Calculations on the (110) surface of FeAl [Imma] (9.6 Å film) with r2SCAN+rVV10 yield an electronic DOS in a window of about ±0.2 eV centered on the Fermi energy of 0.548 states/eV per atom, a spin polarization near EF of -33.71 % and a largest local magnetic moment (spin contribution) of 2.936 Bohr magnetons.
Calculations on Sc2SnO2 [I4/mmm] with rVV10 yield an electronic DOS in a window of about ±0.2 eV centered on the Fermi energy of 0.215 states/eV per atom, a Voigt–Reuss–Hill shear modulus of 27.71 GPa, a VRH Young's modulus of 73.62 GPa, a C11 of 143.8 GPa, a C12 of 72.17 GPa and a C13 of 30.78 GPa.
Calculations on Sr6MgAg [I4/mmm] with r2SCAN yield an electronic DOS in a window of about ±0.2 eV centered on the Fermi energy of 1.047 states/eV per atom.
With LDA (VWN), we obtain for Al3CoRh2 [P4/mmm] an electronic DOS in a window of about ±0.2 eV centered on the Fermi energy of 0.336 states/eV per atom and a largest local magnetic moment (spin contribution) of 0.000 Bohr magnetons.
Calculations on a (10-10) slab of Co5W [P-62m] (15.1 Å thick film) with GAM yield an electronic DOS in a window of about ±0.2 eV centered on the Fermi energy of 1.188 states/eV per atom, a spin polarization near EF of -40.39 % and a largest local magnetic moment (spin contribution) of 1.677 Bohr magnetons.
With HSE06, we obtain for Sn3Si6C [Imm2] an electronic DOS in a window of about ±0.2 eV centered on the Fermi energy of 0.119 states/eV per atom.
Calculations on a (100) slab of AlGaZn2Ca [Imm2] (12.2 Å thick film) with r2SCAN+rVV10 (remark: doubtful) yield an electronic DOS in a window of about ±0.2 eV centered on the Fermi energy of 0.391 states/eV per atom.
Calculations on a (001) slab of VNiO4 [C2/m] (12.0 Å thick film) with r2SCAN yield an electronic DOS in a window of about ±0.2 eV centered on the Fermi energy of 0.178 states/eV per atom, a spin polarization near EF of 87.13 % and a largest local magnetic moment (spin contribution) of 0.973 Bohr magnetons.
Calculations on the (100) surface of RbO2F2 [C2/m] (10.0 Å film) with LDA yield an electronic DOS in a window of about ±0.2 eV centered on the Fermi energy of 0.561 states/eV per atom.
With SOGGA, we obtain for a film, in (110) orientation, of AlPt2Co3 (~8 Å thick ({110} of the parent tetragonal lattice)) an electronic DOS in a window of about ±0.2 eV centered on the Fermi energy of 1.349 states/eV per atom, a spin polarization near EF of -57.28 % and a largest local magnetic moment (spin contribution) of 2.010 Bohr magnetons.
Calculations on a (110) slab of Zr2Hf3C2N3 [I4mm] (6.8 Å thick film) with PBEsol yield an electronic DOS in a window of about ±0.2 eV centered on the Fermi energy of 0.234 states/eV per atom.
Calculations on the (110) surface of Ti2MoSb [P4/mmm] (4.8 Å film) with optB88-vdW yield an electronic DOS in a window of about ±0.2 eV centered on the Fermi energy of 1.116 states/eV per atom.